Computed values

antiperovskite Ca3SnO, As substituting for Sn, 1/8 substitution by LDA (remark: doubtful: it includes the strain energy of another functional's geometry) => substitutional energy -0.34 eV